Computed values

Ti₇Au in P4/mmm
functional: PBEsol
lowest optical phonon frequency at Γ (imaginary shown as negative): -65.58 cm-1

Ti₂ZrVGe₂ in P4̄m2, -1% biaxial strain in the (001) plane
functional: PBEsol
remark: without LO-TO splitting
highest-frequency Γ mode without LO–TO splitting: 327 cm-1

Rb4Se3S in P3m1
functional: r²SCAN
atomic volume: 37.3 Å³/atom

Ag2HgGeS4 in I-4
functional: MS1
formation energy: -0.20 eV atom⁻¹